Simulation summary

amorphous HfO2 with 6.7 OH per nm², surface Hf atom (bonded to 6 O, and to N of the adsorbate; 3.2 Å below the adsorbate-free surface's top heavy atom) beside intact adsorbed NH3, coverage 0.84 per nm² | HSE06 ΔSCF on r²SCAN+rVV10 geometries (remark: its lab check passed, but had no case like this; one small patch, and a learned potential made the glass; less sure for a transition metal in a compound) | Hf 4f7/2 core-level shift with respect to the substrate line: 0.25 eV